Calculations on the (110) WMo surface in Cmme (9.0 Å thick layer) with PBE+rVV10L yield a work function φ of 4.21 eV.

With DFT-PBEsol, we obtain for a slab cut parallel to the (11-20) plane of CaAl₂Si₂ (~8 Å thick, outermost Ca replaced by Y) a nearest-neighbor distance averaged over all atoms of 2.578 Å, a thickness between the outermost atoms of 6.578 Å and a substituent–host NN distance in the slab of 2.798 Å.

With rev-vdW-DF2, we obtain for a sheet of H2CoO2 in P-3m1 (2 layers) an electron spin polarization in an energy window around EF of -99.80 % and a maximum site-projected spin moment of 2.608 μ_B.

With DFT-PBE, we obtain for a neutral H interstitial in Ga2Al2PSb3 in P-4m2 (32-atom cell, from the pure elements) (remark: doubtful: it includes the strain energy of another functional's geometry) an energy of formation of 1.37 eV.

With DFT-PBE, we obtain for I at the S position (I_S) (site 1 of 2) in a sheet of Sn₃S₅Se (doped with 20% iodine) a lattice parameter along the a axis of 6.632 Å, a thickness between the outermost atoms of 3.643 Å, an average distance from the dopant site to its 3 nearest neighbors of 3.122 Å and a relative change in area per atom of 5.646 %.

Calculations on the (100) LiFeP surface in P4/nmm (9.2 Å thick layer) with DFT-PBEsol (remark: doubtful) yield a DOS within ~0.2 eV of EF of 0.697 states/eV per atom.

Calculations on the (001) surface of strontium diiodide (SrI₂) in Pnma (8.5 Å thick layer) with DFT-PBE yield a surface energy σ of 0.31 J m⁻².

With PET-OMat-S (machine-learned potential), we obtain for the (110) surface of MoB4 in Immm (5.1 Å film) a surface energy σ of 1.69 J m⁻².